Simulation summary

At the HSE06 level, the Ge2LaMgRh (100) surface in I-4m2 (thickness t = 12.5 Å) (remark: doubtful: it includes the strain energy of another functional's geometry) shows a surface energy of 1.38 J/m2.
According to optB88-vdW, Al2Ga6P5Sb3 in R3m has a calculated gap between filled and empty levels of 0.000 eV.
According to r2SCAN, a Mo dopant on a W site (Mo_W) (site 1 of 2) in Mg3O6W in R-3 (1-in-4 replacement) (remark: doubtful) has a substitution energy of 1.25 eV.
At the PBEsol+DMFT level, a (010)-oriented film of Pt2Ti (thickness t ≈ 8 Å) shows a calculated band gap of 0.00 eV.
At the PBEsol level, Ge2HgTe8Zn3 in C2 shows an energy of mixing from Hg2GeTe4 and Zn2GeTe4 in the I-4 structure of 0.771 meV/atom.
At the r2SCAN level, a Hf dopant on a Sc site (Hf_Sc) in cubic Laves phase Ir2Sc (1-in-8 replacement) (remark: doubtful: the average over energy may be far from the value at the Fermi level itself, and can even change the other way) shows a density of states within about 0.4 eV of the Fermi level of 0.738 states/eV per atom.
At the PBEsol level, Cd6S5Te in Cm shows a calculated widest gap near the Fermi level of 0.411 eV and a calculated gap between filled and empty levels of 0.411 eV.
According to MACE-MPA-0+D3(BJ) (machine-learned potential), a Cd dopant on a Ga site (Cd_Ga) in Ga2InN4Sc in C2/m (1-in-8 replacement) has a substitution energy of 1.75 eV.
At the OFR2 level, a Se dopant on a P site (Se_P) in PRh4Si in R-3m (1-in-4 replacement) shows a density of states within about 0.4 eV of the Fermi level of 0.509 states/eV per atom.
At the HSE06+D3 level, a sheet of Sn4TeS7 in P3m1 (1 layer) (remark: doubtful) shows an electron affinity of 5.14 eV.
According to vdW-DF2, a Rh dopant on a Si site (Rh_Si) in thortveitite-type Lu2O7Si2 (dopant: Rh, 25%) has a net spin moment of the cell of 1 μB and a largest spin moment on one atom of 0.540 μB.
At the BEEF-vdW level, a neutral Se-on-C antisite (Se_C) in C2SeSnZr4 in P-6m2 (supercell size: 32 atoms, reference: pure elements) shows a defect formation energy of 1.47 eV.
At the HSE06 level, a neutral Te monovacancy (V_Te) (site 1 of 7) in SeTe7Zn8 in P3m1 (supercell size: 48 atoms, reference: pure elements) (remark: doubtful: it includes the strain energy of another functional's geometry) shows a defect formation energy of 3.44 eV.
At the MS-PBEl level, a Pb dopant on a Ga site (Pb_Ga) in Ga2La in Fd-3m (dopant: Pb, 25%) shows a density of states within about 0.4 eV of the Fermi level of 0.495 states/eV per atom.
At the r2SCAN level, the (100) surface of Nb2CN in Imm2 (8.9 Å film) shows a work function of 4.04 eV.
At the rev-vdW-DF2 level, the Se5Te (100) surface in C2 (thickness t = 10.5 Å) (remark: doubtful: it includes the strain energy of another functional's geometry) shows a surface energy of 0.48 J/m2.
According to PBEsol, a neutral N monovacancy (V_N) (site 1 of 2) in As2In5N2Sb in Cm (30 atoms per supercell) has a density of states within about 0.4 eV of the Fermi level of 0.244 states/eV per atom.
At the PET-OMat-S (machine-learned potential) level, a neutral Te monovacancy (V_Te) (next to 3 Au, 2 Ba and 1 La) in AuBaLaTe3 in P21/m (supercell size: 24 atoms, reference: pure elements) shows a defect formation energy of 1.69 eV.
According to HSE03, a neutral Li-on-Nb antisite (Li_Nb) in Ba3LiNb2O9 in P-3m1 (30 atoms per supercell) has a density of states within about 0.4 eV of the Fermi level of 0.650 states/eV per atom.
At the LDA level, BS9Zn8 in R3m (large pair separation) shows a calculated widest gap near the Fermi level of 1.996 eV and a calculated gap between filled and empty levels of 0.000 eV.
At the HISS level, the CdPSb (100) surface in C2 (thickness t = 8.8 Å) shows an ionization energy of 5.36 eV.
According to HSE06, Au3In in Pm-3m (remark: doubtful) has a density of states within about 0.4 eV of the Fermi level of 0.291 states/eV per atom.
According to LDA, Ga8Sn in I4/mmm has an energy of formation of 0.05 eV/atom.
At the r²SCAN+D3(BJ)-ATM level, a sheet of AgAuCl4 shows a calculated widest gap near the Fermi level of 1.290 eV and a calculated gap between filled and empty levels of 1.290 eV.